First-principles data

Compound, Space group, Functional, Remark, Calculated density [g cm⁻³]
monoclinic Sr2MnNbO6, C2/m, r²SCAN+U, -, 5.55
tetragonal ScFe4Ge2, P42/mnm, r2SCAN meta-GGA, elastically unstable, 6.91
monoclinic MnFe, C2/m, r2SCAN meta-GGA, -, 7.02
cubic Ca3Pt4Sn4, I-43m, r2SCAN meta-GGA, -, 8.45